First-principles data

Compound; Symmetry; Case; Functional; max. displacement of host atoms [Å]
Ca2Rh3CuSb4; P-4m2; neutral H interstitial, 30-atom cell; r2SCAN meta-GGA; 0.335
Cs2MoF6; No. 164; neutral H interstitial defect (H_i), 27-site supercell; r2SCAN meta-GGA; 0.613
Ba5Ga5Sn; P-6m2; neutral Ba interstitial, 33-atom cell; r2SCAN meta-GGA; 0.976
Ga8Te3Se5; Pm; neutral Te interstitial, 32-atom cell; r2SCAN+D3(BJ); 0.794